First-principles data

[r2SCAN+U] Cr2O6Pd [Pnnm, orthorhombic]: ΔHf = -1.51 eV per atom
[r2SCAN] Heusler FeNi2Si: ΔHf = -0.31 eV per atom
[r2SCAN] Hf2P [I4/mcm]: ΔHf = -1.04 eV per atom
[r2SCAN+rVV10] OTeZr [P4/nmm, tetragonal]: ΔHf = -2.41 eV per atom
[r2SCAN] AsNiSb [Pmn2_1, orthorhombic]: ΔHf = -0.23 eV per atom
[r2SCAN] CCo3ScSi [P6/mmm, hexagonal]: ΔHf = -0.41 eV per atom
[r2SCAN] GeZr2 [I4/mcm, tetragonal]: ΔHf = -0.81 eV per atom
[HSE06] CrFeMgO4 [Imma, orthorhombic]: ΔHf = -2.30 eV per atom
[r2SCAN+rVV10] CdSe2Zn [P-4m2, tetragonal]: ΔHf = -0.76 eV per atom
[r2SCAN] MoCoSi [Pnma]: ΔHf = -0.41 eV per atom
[r2SCAN] WC-type ZrS [P-6m2]: ΔHf = -1.87 eV per atom
[r2SCAN] Co2FeMn [Fm-3m, cubic]: ΔHf = -0.20 eV per atom
[r2SCAN+U+rVV10] CuFeO3 [P2_12_12_1, orthorhombic]: ΔHf = -1.03 eV per atom
[r2SCAN] Al5FeIr4 [P4/mmm, tetragonal]: ΔHf = -0.89 eV per atom
[r2SCANh] LaRhTe [F-43m, cubic]: ΔHf = -1.39 eV per atom
[r2SCAN] TiV7 [R-3m]: ΔHf = 0.02 eV per atom
[r2SCAN+rVV10] S3TeTl2 [Pnma, orthorhombic]: ΔHf = -0.28 eV per atom
[HSE06] Sr(N3)2 [Fddd]: ΔHf = -0.09 eV per atom; vs experimental value: formation enthalpy = 8.8 kJ/mol (298 K)
[r2SCAN] BaGe7P12 [R-3, rhombohedral]: ΔHf = 0.15 eV per atom
[r2SCAN] NdAlGe [I41md]: ΔHf = -0.78 eV per atom
[r2SCAN+U] Sr2CrTaO6 [Fm-3m]: ΔHf = -3.21 eV per atom
[optB86b-vdW] Cu2MgSnTe4 [I-42m]: ΔHf = -0.27 eV per atom
[r2SCAN] K3AlO3 [C2/m]: ΔHf = -2.17 eV per atom
[r2SCAN+rVV10] P2S3 [C2/m, monoclinic]: ΔHf = -0.03 eV per atom; vs experimental value: P2S3 (phase not stated): formation enthalpy = -19.2 kcal/mol, or -0.167 eV/atom (298 K)
[r2SCAN+U] As2BaNi2O8 [R-3, rhombohedral]: ΔHf = -1.84 eV per atom
[HSE06] O5Sr2W [Pnma, orthorhombic]: ΔHf = -2.66 eV per atom
[r2SCAN+rVV10] CuC2N2H10Cl4 [P2_1/c, monoclinic]: ΔHf = -0.55 eV per atom
[r2SCAN+rVV10] BiPd2Te3 [P-3m1]: ΔHf = -0.33 eV per atom
[r2SCAN] Ge2Ni5Th [Immm, orthorhombic], no spin: ΔHf = -0.41 eV per atom
[HSE06] double perovskite La2LiNbO6: ΔHf = -3.16 eV per atom
[r2SCAN] Ag2Cl3Li [P-3m1, trigonal]: ΔHf = -1.10 eV per atom
[r2SCAN+U] CaO2V [I4_1/amd, tetragonal]: ΔHf = -2.67 eV per atom